DFT results

When the (110) surface of BaSr4Ca [P4/mmm] (6.7 Å film) is calculated with r²SCAN+SOC (remark: doubtful: it includes the strain energy of another functional's geometry), the γ_surf is 0.4 J/m².